DFT results

Compound  Space group  System  Theory  Strain component in the direction normal to (001) [%]
MoFe2Al  I4/mmm, #139  +0.75% biaxial strain in the (001) plane  PBEsol  -0.567